Simulation summary

Within DFT-PBEsol, a substitutional gold impurity at the palladium site (next to 8 Fe and 4 Pd) in Mn3Fe2Pd2Ni3 in P4mm (12.5% Au-doped) is found to have a lattice constant a of 2.714 Å, a c of 16.90 Å, a mean dopant–neighbour distance over the 12 closest atoms of 2.699 Å and a per-atom volume change ΔV/V0 of 0.752 %.